transition-state theory on ωB97M-V//r2SCAN+rVV10 predicts that the reaction O-H* + O-Zr(C5H5)(NMe2)2* → (O)2Zr(C5H5)(NMe2)* + HNMe2 (later ligand exchange; following O-H* + ZrCp(NMe2)3 → O-Zr(C5H5)(NMe2)2* + HNMe2; the grafted Zr is bonded to one O and one OH of the surface) on hexagonal La2O3(0001) hydroxylated to 10.0 OH/nm² (1.20 nm² slab cell) (remark: r2SCAN+rVV10 missed its lab check on barriers; may be largely strain; other bonds change too; the products lie above the transition state) has a log10 of the rate constant of crossing the barrier in s⁻¹ (from the start of the path, 100 °C) of 9.7, a log10 of the rate constant of crossing the barrier in s⁻¹ (from the start of the path, 200 °C) of 10.4, a log10 of the rate constant of crossing the barrier in s⁻¹ (from the start of the path, 300 °C) of 10.8 and a log10 of the rate constant of crossing the barrier in s⁻¹ (from the start of the path, 400 °C) of 11.2.

transition-state theory on RPBE//r2SCAN+rVV10 gives the etch step *AsH2 + *AsH → *As + AsH3(g) (AsH3 forming from AsH2 and a neighbouring AsH; once the site has reacted with 3 HCl) on bare (110) surface of GaAs (periodic slab with a lateral area of 1.35 nm²) (remark: not checked against measurements; the initial surface may have a lower form) a log10 of the rate constant of crossing the barrier in s⁻¹ (25 °C) of -8.0, a log10 of the rate constant of crossing the barrier in s⁻¹ (250 °C) of 1.4 and a log10 of the rate constant of crossing the barrier in s⁻¹ (600 °C) of 6.5.

transition-state theory on RPBE//r2SCAN+rVV10 gives the reaction CoCp(CO)2 → Co(C5H5)(CO)* + CO* (dissociative adsorption) on clean Pd(111) (1.05 nm² slab cell) (remark: r2SCAN+rVV10 missed its lab check on barriers; its electronic state is in doubt) a log10 of the rate constant of crossing the barrier in s⁻¹ (from the adsorbed state, 100 °C) of 8.9, a log10 of the rate constant of crossing the barrier in s⁻¹ (from the adsorbed state, 200 °C) of 9.8, a log10 of the rate constant of crossing the barrier in s⁻¹ (from the adsorbed state, 300 °C) of 10.4 and a log10 of the rate constant of crossing the barrier in s⁻¹ (from the adsorbed state, 400 °C) of 10.7.

transition-state theory on ωB97M-V//r2SCAN+rVV10 predicts that the reaction Ga(C2H5)3(g) → Ga(C2H5)2* + C2H5* (dissociative adsorption; Ga(C2H5)2 goes to the N atom and C2H5 to the In atom) at two bonded surface atoms (bare In and bare N) on clean InN(11-20) surface (1.40 nm² slab cell) (remark: r2SCAN+rVV10 missed its lab check on barriers) has a log10 of the rate constant of crossing the barrier in s⁻¹ (from the adsorbed state, 400 °C) of 10.9, a log10 of the rate constant of crossing the barrier in s⁻¹ (from the adsorbed state, 550 °C) of 11.3 and a log10 of the rate constant of crossing the barrier in s⁻¹ (from the adsorbed state, 700 °C) of 11.5.

transition-state theory on r2SCAN+rVV10 gives the reaction WCl5 → WCl4* + Cl* (dissociative adsorption) on clean Cu(100) (1.01 nm² slab cell) (remark: this method missed its lab check on barriers) a log10 of the rate constant of crossing the barrier in s⁻¹ (from the adsorbed state, 100 °C) of 10.5, a log10 of the rate constant of crossing the barrier in s⁻¹ (from the adsorbed state, 200 °C) of 11.0, a log10 of the rate constant of crossing the barrier in s⁻¹ (from the adsorbed state, 300 °C) of 11.4 and a log10 of the rate constant of crossing the barrier in s⁻¹ (from the adsorbed state, 400 °C) of 11.6.

transition-state theory on RPBE//r2SCAN+rVV10 gives the reaction O-ZnEt* + H2O → O-Zn(OH)* + C2H6 (co-reactant's ligand exchange; following O-H* + ZnEt2 → O-ZnEt* + C2H6; the grafted Zn is bonded to one O and two OH of the surface) on α-Al2O3(0001) hydroxylated to 15.3 bridging OH/nm² (periodic cell with a 1.37 nm² cross section) (remark: r2SCAN+rVV10 missed its lab check on barriers; the reference surface relaxed to a lower form) a log10 of the rate constant of crossing the barrier in s⁻¹ (from the adsorbed state, 300 °C) of 1.5.

transition-state theory on rev-vdW-DF2//r2SCAN+rVV10 predicts that the reaction SiH2Cl2(g) → SiH2Cl* + Cl* (dissociative adsorption) at two top atoms that face each other across a trough (bare Si and bare Si) on otherwise hydrogen-terminated Si(110) surface (1.25 nm² slab cell) (remark: r2SCAN+rVV10 missed its lab check on barriers; a lower path may exist) has a log10 of the rate constant of crossing the barrier in s⁻¹ (from the adsorbed state, 800 °C) of 10.9.

transition-state theory on rev-vdW-DF2//r2SCAN+rVV10 gives the etch step (*Ge)GeBr3 → *GeBr + GeBr2(g) (GeBr2 leaving) on H/Ge(111) at a coverage of one H on every top-layer Ge atom (periodic slab with a lateral area of 1.25 nm²) (remark: r2SCAN+rVV10 missed its lab check on barriers) a log10 of the rate constant of crossing the barrier in s⁻¹ (25 °C) of -0.8, a log10 of the rate constant of crossing the barrier in s⁻¹ (250 °C) of 5.0 and a log10 of the rate constant of crossing the barrier in s⁻¹ (600 °C) of 8.1.

transition-state theory on RPBE//r2SCAN+rVV10 predicts that the reaction O-H* + AlMe2Cl → O-AlMeCl* + CH4 (first ligand exchange) on hydroxylated monoclinic ZrO2(-111) with 4.5 bridging OH/nm² (1.33 nm² slab cell) (remark: r2SCAN+rVV10 missed its lab check on barriers; a lower path may exist) has a log10 of the rate constant of crossing the barrier in s⁻¹ (from the adsorbed state, 100 °C) of 1.8, a log10 of the rate constant of crossing the barrier in s⁻¹ (from the adsorbed state, 200 °C) of 4.0, a log10 of the rate constant of crossing the barrier in s⁻¹ (from the adsorbed state, 300 °C) of 5.5 and a log10 of the rate constant of crossing the barrier in s⁻¹ (from the adsorbed state, 400 °C) of 6.5.

transition-state theory on rev-vdW-DF2//r2SCAN+rVV10 gives the reaction N-H* + ZnEt2 → N-ZnEt* + C2H6 (first ligand exchange) on TiN(111) terminated by a full NH layer at the next N lattice sites (0.93 nm² slab cell) (remark: r2SCAN+rVV10 missed its lab check on barriers) a log10 of the rate constant of crossing the barrier in s⁻¹ (from the adsorbed state, 100 °C) of 2.9, a log10 of the rate constant of crossing the barrier in s⁻¹ (from the adsorbed state, 200 °C) of 4.9, a log10 of the rate constant of crossing the barrier in s⁻¹ (from the adsorbed state, 300 °C) of 6.1 and a log10 of the rate constant of crossing the barrier in s⁻¹ (from the adsorbed state, 400 °C) of 7.0.

transition-state theory on ωB97M-V//r2SCAN+rVV10 gives the reaction ZnEt2 → ZnEt* + Et* (dissociative adsorption) on bare InAs(110) surface (1.57 nm² slab cell) (remark: r2SCAN+rVV10 missed its lab check on barriers) a log10 of the rate constant of crossing the barrier in s⁻¹ (from the adsorbed state, 100 °C) of 7.6, a log10 of the rate constant of crossing the barrier in s⁻¹ (from the adsorbed state, 200 °C) of 8.6, a log10 of the rate constant of crossing the barrier in s⁻¹ (from the adsorbed state, 300 °C) of 9.2 and a log10 of the rate constant of crossing the barrier in s⁻¹ (from the adsorbed state, 400 °C) of 9.7.

transition-state theory on ωB97M-V//r2SCAN+rVV10 gives the reaction CoCp(CO)2 → Co(C5H5)(CO)* + CO (neutral ligand's displacement) on α-cristobalite SiO2(101) surface with a single-silanol density of 4.9 nm⁻² (1.63 nm² slab cell) (remark: not checked against measurements) a log10 of the rate constant of crossing the barrier in s⁻¹ (from the adsorbed state, 300 °C) of -1.1 and a log10 of the rate constant of crossing the barrier in s⁻¹ (from the adsorbed state, 400 °C) of 1.1.